Simulation summary

formula; space group; case; theory; result
L12 Fe₃Pd(111); Pm3̄m; t_film = 8.5 Å; PBEsol; "mean density of states in a window of roughly ±0.2 eV centred on EF 1.161 states/eV per atom; DOS spin polarization near EF -74.06 %; largest atomic spin magnetic moment 2.785 μ_B"
yttrium orthotantalate (YTaO₄); P2₁; -; RPBE; hole effective mass (harmonic mean over directions) 1.843 m0